Computed values

## Co2PF (R-3m)
PBEsol results
heat of formation: -0.58 eV atom⁻¹

## Ni3Sn (R-3m)
r2SCAN results
remark: doubtful: it includes the strain energy of another functional's geometry
heat of formation: 0.42 eV atom⁻¹
measured: Ni3Sn (LT, P63/mmc): formation enthalpy -93.8 kJ/mol (298 K)

## ordered In0.75Al0.25Sb (Cm), Cm chemical order, 38% hetero-pairs
optB88-vdW results
remark: doubtful: it includes the strain energy of another functional's geometry
heat of formation: -0.12 eV atom⁻¹

## WMoGeSi3 (Amm2)
MACE-MPA-0 (machine-learned potential) results
heat of formation: -0.32 eV atom⁻¹

## Pb2CrMoO8 (I-4m2)
LDA results
remark: doubtful: it includes the strain energy of another functional's geometry
heat of formation: -1.94 eV atom⁻¹

## CrNi2Pb3 (I4_1/amd)
PBE results
heat of formation: 0.25 eV atom⁻¹

## Pb3Sn2S4Se (Cm)
MACE-MPA-0 (machine-learned potential) results
heat of formation: -0.49 eV atom⁻¹

## TiTaGe2Si2 (F222)
r2SCAN+rVV10 results
remark: doubtful: it includes the strain energy of another functional's geometry
heat of formation: -0.39 eV atom⁻¹

## In2NSb (P3m1)
r2SCAN results
heat of formation: 0.12 eV atom⁻¹

## Ti3Cu2Ag (Pmmn)
PW91 results
heat of formation: -0.09 eV atom⁻¹

## Al2NP (P-3m1)
LDA results
heat of formation: -0.49 eV atom⁻¹

## Ag3Cu3Sn2 (Pmm2)
LDA results
heat of formation: 0.07 eV atom⁻¹

## CaSnS3 (P4mm)
SevenNet-0 (machine-learned potential) results
heat of formation: -0.89 eV atom⁻¹

## Li18Pb5Si3 (P3m1)
PBEsol results
remark: doubtful: it includes the strain energy of another functional's geometry
heat of formation: -0.26 eV atom⁻¹

## FeRhNi2 (Fm-3m)
LDA results
remark: doubtful: a missing or small moment may come from starting with too little spin, or none
heat of formation: 0.23 eV atom⁻¹

## Co2GeSi (Pmn21)
SevenNet-l3i5 (machine-learned potential) results
heat of formation: -0.37 eV atom⁻¹